{"compound": "In₄GaAs₅(100) surface", "space_group": "I4̄m2", "system": "8.5 Å slab", "method": "DFT (LDA)", "valence band maximum below the vacuum level [eV]": 5.0}
{"compound": "RbTl₂TaSe₄", "space_group": "I4̄2m", "method": "DFT-PBEsol", "median ħω of optical transitions [eV]": 4.174}
{"compound": "W₂Mo₃S₂Se₈", "system": "vanadium at the molybdenum position (site 3 of 3) in a sheet, 1 out of 6", "method": "DFT (r2SCAN)", "remark": "doubtful", "M_tot per cell [Bohr magnetons]": 1}
{"compound": "Zr6MnIn2", "space_group": "P-62m", "method": "r²SCAN+rVV10", "electronic DOS in a window of about ±0.4 eV centered on the Fermi energy [states/eV per atom]": 1.022}
{"compound": "kesterite copper zinc germanium sulfide", "space_group": "I4̄", "system": "lead at the copper position (Pb_Cu) (site 1 of 2), 1 out of 8", "method": "PET-MAD-S 1.6 (machine-learned potential)", "energy of substitution [eV]": 1.7}
{"compound": "Pt₃Al", "space_group": "I4/mcm", "system": "gallium at the aluminum position (Ga_Al), 1 out of 8", "method": "rMS-RPBEl", "remark": "doubtful: it includes the strain energy of another functional's geometry", "energy of substitution [eV]": 1.1}
{"compound": "YPd₃Al₂", "space_group": "P6₃/mmc", "system": "cobalt at the palladium position (Co_Pd) (4-fold site), 1 out of 24", "method": "DFT (r2SCAN)", "unit-cell edge length a [Å]": 4.317, "lattice constant c [Å]": 12.68, "mean distance between the dopant and its 4 nearest neighbours [Å]": 2.464, "volumetric strain based on volume per atom [%]": -0.679}
{"compound": "V2WMoSi8", "space_group": "P2/m", "system": "Hf substituting for V (site 2 of 2), 1 in 4", "method": "BLYP", "remark": "doubtful: it includes the strain energy of another functional's geometry", "energy of substitution [eV]": 0.4}
{"compound": "Zr₃InC", "space_group": "C2/m", "system": "neutral zirconium vacancy (V_Zr) (15-fold site), 30-atom supercell, elemental reference states", "method": "DFT-PBEsol", "E_f [eV]": 4.5}
{"compound": "Zn₂CdS₂Se", "space_group": "Cmc2₁", "method": "hybrid DFT (HSE06)", "median ħω of optical transitions [eV]": 7.119}
{"compound": "CaRuRhC2", "space_group": "I-4m2", "system": "Mn substituting for Ru, 1 in 5", "method": "TPSS", "remark": "doubtful: it includes the strain energy of another functional's geometry", "energy of substitution [eV]": -0.4}
{"compound": "BaRhPdSb₂", "system": "(100) film, thickness ≈ 9 Å, indices referred to the ordered cell, Ir substituted for the outermost Rh", "method": "DFT (r2SCAN)", "E_vac − EF [eV]": 3.9}
{"compound": "TiIr₂In", "space_group": "P4/mmm", "method": "MACE-MPA-0 (machine-learned potential)", "cell volume per atom [A^3/atom]": 16}
{"compound": "Zr₄NbN₅", "space_group": "R3̄m", "system": "neutral niobium antisite on the zirconium site (Nb_Zr) (site 1 of 2), 30-atom supercell", "method": "DFT-PBEsol", "electronic DOS in a window of about ±0.4 eV centered on the Fermi energy [states/eV per atom]": 0.321}
{"compound": "Sc₃CoAl₃Sn₂", "space_group": "P31m", "method": "BEEF-vdW", "electronic DOS in a window of about ±0.4 eV centered on the Fermi energy [states/eV per atom]": 0.472}
{"compound": "Ga₅Al₂As₂Sb₅", "space_group": "P1", "system": "neutral arsenic antisite on the antimony site (As_Sb) (site 2 of 5), 28-atom supercell", "method": "HSE12", "theoretical max. energy gap near EF [eV]": 1.031, "theoretical highest occupied to lowest unoccupied eigenvalue gap [eV]": 1.031}
{"compound": "TaVIr₂Ge₂", "space_group": "Pm", "system": "neutral iridium vacancy (Vac_Ir) (site 6 of 8), 48-atom supercell", "method": "DFT (r2SCAN)", "M_tot per cell [Bohr magnetons]": 1, "largest single-site spin moment (m_max) [Bohr magnetons]": 1.416}
{"compound": "Na₁₅PbLi₁₆S₁₆", "space_group": "I4mm", "method": "hybrid DFT (HSE06)", "theoretical max. energy gap near EF [eV]": 2.189, "theoretical highest occupied to lowest unoccupied eigenvalue gap [eV]": 1.144, "largest single-site spin moment (m_max) [Bohr magnetons]": 0.314}
{"compound": "CdSn₂I₆", "space_group": "C2/m", "method": "PET-OMAD-S+D3(BJ) (machine-learned potential)", "cell volume per atom [A^3/atom]": 35}
{"compound": "Rb₃TaSe₂Po₂(110) surface", "space_group": "Fmm2", "system": "12.7 Å slab", "method": "DFT-PBEsol", "valence band maximum below the vacuum level [eV]": 4.8}
{"compound": "Ba₄Sr₄Ca₅", "space_group": "I4/m", "method": "DFT-PBEsol", "minimum optical phonon frequency ω_min at the Γ point (imaginary modes negative) [cm-1]": 29.42}
{"compound": "LaNiIn", "space_group": "P31m", "system": "zinc at the indium position (Zn_In), 1 out of 9", "method": "DFT-PBEsol", "electronic DOS in a window of about ±0.4 eV centered on the Fermi energy [states/eV per atom]": 0.717}
{"compound": "CsKAs₂F₈", "space_group": "C2", "method": "revTPSS", "remark": "doubtful: it includes the strain energy of another functional's geometry", "mixing energy relative to CsAsF₄ and KAsF₄ in the C2 structure [meV/atom]": 0.958}
{"compound": "Y₄Hf₃", "space_group": "I4/mmm", "method": "DFT (r2SCAN)", "electronic DOS in a window of about ±0.4 eV centered on the Fermi energy [states/eV per atom]": 1.402}